Calculations on AuSn5 (space group Cmmm) with r2SCAN yield a colour CIELAB (L*) of 93, a colour CIELAB (a*) of 0.00, a colour CIELAB (b*) of -1 and a colour CIELAB (C*) of 1.
With r2SCAN+rVV10, we obtain for C12H12IN3O (space group P-1) a mean Bader basin volume (C) of 9.8 Å³, a mean Bader basin volume (H) of 5.9 Å³, a mean Bader basin volume (O) of 18.5 Å³, a mean Bader basin volume (N) of 13.2 Å³ and a mean Bader basin volume (I) of 44.6 Å³.
With r2SCAN, we obtain for Ca6N3IBr2 (space group P-3m1) an energy of formation of -1.55 eV per atom.
With r2SCAN, we obtain for La3IrIn5 (space group P-62m) an electrons per atom (filled shells, La 5d) of 2.1, a band centre from the Fermi level (filled shells, La 5d) of -1.88 eV, an electrons per atom (filled shells, La 4f) of 0.1, a band centre from the Fermi level (filled shells, La 4f) of -1.48 eV, an electrons per atom (filled shells, Ir 5d) of 8.0 and a band centre from the Fermi level (filled shells, Ir 5d) of -2.30 eV.
Calculations on Ni2TiSi (space group Cmcm) with r2SCAN yield a volume of 12.3 Å³ per atom.
With r2SCAN, we obtain for Sc2In3 (space group P4/m) a mean Bader basin volume (Sc) of 13.6 Å³ and a mean Bader basin volume (In) of 28.6 Å³.
Calculations on La2RhGe (space group P2_1/m) with r2SCAN yield a states at the Fermi level per eV per atom of its element (La 5d) of 0.60, a states at the Fermi level per eV per atom of its element (La 4f) of 0.065, a states at the Fermi level per eV per atom of its element (Rh 4d) of 0.27, a states at the Fermi level per eV per atom of its element (Ge 4s) of 0.023 and a states at the Fermi level per eV per atom of its element (Ge 4p) of 0.40.
Calculations on C7H8AgN3O4 (space group P-1) with r2SCAN+rVV10 yield an electrons per atom (filled shells, N 2p) of 3.4, a band centre from the valence band top (filled shells, N 2p) of -6.52 eV, an electrons per atom (filled shells, H 1s) of 0.5 and a band centre from the valence band top (filled shells, H 1s) of -7.19 eV.